DFT results

YScCSe [#160] by r²SCAN+rVV10 => theoretical band gap Eg 0.38 eV
NbAu5 [#10] by PBEsol+DMFT => theoretical band gap Eg 0.00 eV
TlCdBr3 (010) surface [#62], 4.1 Å film by HSE06 hybrid DFT => theoretical band gap Eg 4.71 eV
CaCu2GeSe4 [I-42m], (100) surface, 6.1 Å film by HSE12s => theoretical band gap Eg 1.99 eV
NbNiSi (001) surface [#62], 10.5 Å film by DFT (PBEsol) => theoretical band gap Eg 0.00 eV
CuInO3 (11-20) surface [#160], 6.8 Å film by r²SCAN+D4 => theoretical band gap Eg 0.37 eV
NbWRh2Ni4 [#65] by r2SCAN meta-GGA => theoretical band gap Eg 0.00 eV
CoPtCu [#99] by r²SCAN+rVV10 => theoretical band gap Eg 0.00 eV
Ru4Ni (010) surface [#71], 7.4 Å film by DFT-LDA => theoretical band gap Eg 0.00 eV
PtSbSe [#156] by BEEF-vdW => theoretical band gap Eg 0.00 eV
Cs5AuAs2 [#166] by r2SCAN meta-GGA => theoretical band gap Eg 1.10 eV
PtTe5 (100) surface [#65], 4.1 Å film by DFT (PBEsol) => theoretical band gap Eg 0.00 eV
Ta3Mo2Fe [#123] by r2SCAN meta-GGA => theoretical band gap Eg 0.00 eV
Hf3N [#182] by HSE12 => theoretical band gap Eg 0.00 eV
Nb4Mo3Ni [#47] by r2SCAN meta-GGA => theoretical band gap Eg 0.00 eV
BaPtGe3 [#42] by DFT-LDA => theoretical band gap Eg 0.00 eV
MgCd2Se3 [#9] by HSE06 hybrid DFT => theoretical band gap Eg 2.18 eV
V3Mo3Sb2 (10-10) surface [#155], 8.1 Å film by HSE06 hybrid DFT => theoretical band gap Eg 0.00 eV
Nb3Co2Cu [#123] by HSE06 hybrid DFT => theoretical band gap Eg 0.00 eV
Ta2B [#140] by DFT (PBEsol) => theoretical band gap Eg 0.00 eV [expt.: band gap = 0 eV (C16 (Al2Cu type), a metal, no gap)]
ordered CdSe0.4S0.2Te0.4 [#44] by HSE06 hybrid DFT => theoretical band gap Eg 1.12 eV
Nb6Mo5Rh (001) surface [#71], 13.5 Å film by HSE12 => theoretical band gap Eg 0.00 eV
YHSe2 [#11] by r²SCAN+rVV10 => theoretical band gap Eg 2.09 eV
SrHOBr (010) surface [#12], 6.4 Å film by r2SCAN meta-GGA => theoretical band gap Eg 4.60 eV
NiAs-type AlAs [#194] by HSE06 hybrid DFT => theoretical band gap Eg 0.00 eV [expt.: AlAs (F-43m): band gap = 2.2 eV (0 K)]
CaTi2In4 [#139] by SCAN+rVV10 => theoretical band gap Eg 0.00 eV
LiSrBi (100) surface [#62], 12.1 Å film by HSE06 hybrid DFT (remark: doubtful: the cells may differ in a second way, such as a distortion that only some of them made, so their differences needn't come from the stated change) => theoretical band gap Eg 0.91 eV
RbLi2SbBr6 [#148] by DFT (PBEsol) => theoretical band gap Eg 2.88 eV
BaRu2Ge2 (010) surface [#70], 15.7 Å film by r2SCAN meta-GGA => theoretical band gap Eg 0.00 eV
Co4Pt5Cu [#123] by DFT (PBEsol) => theoretical band gap Eg 0.00 eV
D019 MoIr3 by HSE06 hybrid DFT => theoretical band gap Eg 0.00 eV
NpS [Fm-3m], (001) surface, 5.4 Å film by PBEsol+SOC => theoretical band gap Eg 0.00 eV